With r2SCAN+rVV10, we obtain for hexagonal 4H-LaYbO3 (stress-free, space group P31c) (remark: not checked against measurements; the 4H hexagonal cell is probably only metastable; the 4H hexagonal cell's phonons weren't tested) an avg. bond distance for La of 2.449 angstrom, a La effective coordination number of 5.5, an avg. bond distance for Yb of 2.204 angstrom and an Yb effective coordination number of 5.8. With r2SCAN+rVV10, we obtain for Ruddlesden-Popper Sr2TiO4 with 2 La for Sr and 2 Na for Sr in 4 formula units (lowest arrangement found, stress-free, space group Cmm2) (remark: not checked against measurements) an avg. bond distance for La of 2.563 angstrom, a minimum La bond distance d_min of 2.394 angstrom, a La effective coordination number of 8, a maximum lanthanum offset with respect to its site in the ideal structure of 0.07 angstrom, an avg. bond distance for Na of 2.647 angstrom and a minimum Na bond distance d_min of 2.404 angstrom. With r2SCAN+rVV10, we obtain for hexagonal 4H-LaYO3 (stress-free, space group Cc) (remark: not checked against measurements; the 4H hexagonal cell is probably only metastable; the 4H hexagonal cell is partly reconstructed; the 4H hexagonal cell's phonons weren't tested) an avg. bond distance for La of 2.435 angstrom, a La effective coordination number of 5.9, an avg. bond distance for Y of 2.291 angstrom and an Y effective coordination number of 6.